Formula  Case  Theory  Remark  Quadrupole coupling C_Q of ⁶⁷Zn [MHz]
a-InGaZnO4 at a low density of 5.53 g/cm³  Zn atom (bonded to 5 O at 1.92 to 2.23 Å), defect-free, quenched sample 4  r2SCAN with semicore states  such values missed their lab check; a learned potential made the glass  -13.1